Calculated properties

Formula & System & Method & Remark & Result \\
\hline
Cl_O in amorphous Ga-Zn oxide (Ga:Zn = 1:5) & fourfold O site in the pristine host with Ga at 1.84 Å and Zn at 1.96, 2.06 and 2.15 Å, EF = EC, ½Cl2 and ½O2 as references & HSE06 & a learned potential made the glass; not checked against measurements; one site in one model & defect formation energy E^f[X^q] for q = +1 2.02 eV \\
cyclic adsorbate cyclo[C(C)CCHCHCHCH] on a Mo(110) slab & - & rev-vdW-DF2 & this method missed its lab check & reaction energy of formation from gaseous CH4 and gaseous H2 6.01 eV \\
an interstitial N2 molecule in amorphous InGaZnO4 of low density (5.53 g/cm³) & at a site beside a void where it rests at charge 0 as an N2 molecule, with N bonded to no metal, and N bonded to no metal, Fermi level at the conduction band minimum, against N2 gas & r2SCAN & a learned potential made the glass; not checked against measurements; without dispersion; one site in one model & defect formation energy E^f[X^q] for q = 0 0.92 eV \\
SiH2F adsorbed on Ir(111) & - & optB88-vdW//rev-vdW-DF2 & the same calculation in rev-vdW-DF2 missed its lab check & formation energy taking HF(g), SiH4(g) and H2(g) as reference states -2.41 eV \\
hydrogen interstitial (H_i) in amorphous In-Zn oxide with In:Zn = 1:2 & mean across 9 OH sites, each with 1 In and 2 Zn next to its O, Fermi level at the bottom of the conduction band, with respect to ½H2 & HSE06 & a learned potential made the glass; not checked against measurements & defect formation energy E^f[X^q] for q = +1 -0.99 eV \\
CH2N adsorbate on Ru(0001) & - & optB88-vdW//rev-vdW-DF2 & the same calculation in rev-vdW-DF2 missed its lab check & formation energy taking CH4(g), NH3(g) and H2(g) as reference states 0.44 eV \\
CHCHCHCHCHCHCHC adsorbed on Al-terminated θ-CuAl2(001) & - & rev-vdW-DF2 & this method missed its lab check & reaction energy of formation from gaseous CH4 and gaseous H2 8.44 eV \\
Al(CH3O)I/Al3Ta(110) (Al-terminated) & - & RPBE//rev-vdW-DF2 & the same calculation in rev-vdW-DF2 missed its lab check & formation energy referenced to solid Al and gas-phase CH4, H2O, HI and H2 -1.31 eV \\
CH2CHCO adsorbate on Co(0001) & - & optB88-vdW//rev-vdW-DF2 & the same calculation in rev-vdW-DF2 missed its lab check & formation energy taking CH4(g), H2O(g) and H2(g) as reference states 3.14 eV \\
interstitial Cl in amorphous In-Ga oxide (In:Ga = 3:1) & at a site where it rests at charge -1 as a chloride ion, with Cl bonded to In at 2.54 Å, In at 2.60 Å, In at 2.90 Å, Fermi level at the conduction band minimum, against ½Cl2 & HSE06 (relaxed in HSE06) & a learned potential made the glass; not checked against measurements; one site in one model & defect formation energy E^f[X^q] for q = -1 0.31 eV \\
O_i near the a-HfO2/a-InGaZn4O7 interface & 7.1 Å into the amorphous InGaZn4O7 from interface 1, bonded to 1 In + 1 O + 1 Zn at charge 0, bonded to 1 Ga + 1 In + 1 Zn at charge -2, Fermi level at the VBM of amorphous InGaZn4O7, against O2 molecules & HISS & one site in one model; the defect moves or rebonds away from this site; not checked against measurements & E^f (q = -1) 3.34 eV \\
CH3C adsorbate on Pt(111) & - & r2SCAN+rVV10//rev-vdW-DF2 & the same calculation in rev-vdW-DF2 missed its lab check & reaction energy of formation from gaseous CH4 and gaseous H2 0.79 eV \\